Simulation summary

ErRh3Si2 [P63/mmc] / r²SCAN (remark: 4f moments left out) / net moment: 0.00 μB per atom
trigonal Sc9CsSe12 [P31m] / PBEsol / shear modulus: 17 GPa / Young's modulus: 43 GPa
orthorhombic Ga5ZnMo6C3 [Cmc21] / r²SCAN / volume: 14.4 Å³ per atom
hexagonal ZnSrGe [P63/mmc] / r²SCAN / energy of formation: -0.63 eV per atom
monoclinic V6Sc4C9 [Cm], compare: mixture / RPBE / band gap in RPBE: 0.00 eV
Ba10O(PO4)6 [P-6] / r²SCAN / net moment: 0.00 μB per atom
tetragonal SnBeAg2Se4 [I-4] / HSE06 / calculated least direct gap: 1.43 eV
Lu3Ru2In [Cmcm] / rev-vdW-DF2 / calculated band gap: 0.00 eV
trigonal Hf2LuCsO6 [P-31m] / r²SCAN / net moment: 0.00 μB per atom
Li3CdAsSe [R-3m], neutral Se vacancy, Se-rich / r²SCAN+rVV10 / defect formation energy: 5.02 eV
orthorhombic Rh3MgGe2(001) [Pnma] / r²SCAN / surface energy: 1.16 J/m²
orthorhombic Cu2SiS3 [Cmc21] / r²SCAN / density: 3.98 g/cm³ / energy above competing phases: 33 meV/atom / cohesive energy: 4.08 eV/atom [experiment: density 3.81 g/cm³ (high-temperature form)]
tetragonal Bi7IrMg8K8 [P4mm] / r²SCAN+rVV10 / net moment: 0.00 μB per atom
monoclinic AlInSi2Se4S2 [C2] / HSE06 with spin-orbit coupling / excess of the least direct gap over the band gap by HSE06 with spin-orbit coupling: 0.60 eV / narrowing of HSE06's band gap by spin-orbit coupling: 0.04 eV
tetragonal AlGaCu2Te4 [I-4], H(i) / the study of a defect in HSE06 (with r²SCAN's lattice and size correction) / defect's donor level by HSE06, below the conduction-band bottom: 1.01 eV / defect's acceptor level by HSE06, above the valence-band top: 0.67 eV / defect's deepest level by HSE06, from the nearer band edge: 0.67 eV / formation energy of interstitial H⁺ at the valence-band top, from H2 gas, by HSE06: 1.42 eV
rhombohedral Bi3Sn6Cu7 [R-3m] / r²SCAN / volume: 20.8 Å³ per atom
rhombohedral Co3Fe4(10-14) [R-3m] / r²SCAN / work function: 4.13 eV
monoclinic SnBaSeS [P21/c] / HSE06 / calculated least direct gap: 2.07 eV / calculated band gap with spin-orbit coupling: 2.05 eV
orthorhombic NaSi2N3 [Cmc21] / r²SCAN / net moment: 0.00 μB per atom
PbHfO4 [P2/c] / r²SCAN / density: 9.57 g/cm³ / energy above competing phases: 27 meV/atom / cohesive energy: 5.78 eV/atom
monoclinic GaIr3Ti2 [C2/m] / PBEsol / energy of formation: -0.80 eV per atom
monoclinic MgBi2Te4 [C2/m] / r²SCANh / calculated least direct gap: 1.74 eV / density: 6.58 g/cm³ / energy above competing phases: 26 meV/atom
K2CaSnO4 [Pbcm], (001) surface / r²SCAN+rVV10 (remark: about 3.9 eV more on a face of like energy) / semilocal ionisation energy: 1.43 eV / semilocal electron affinity: -1.96 eV
monoclinic BeCN2 [P21/c] / HSE06 / calculated band gap: 2.75 eV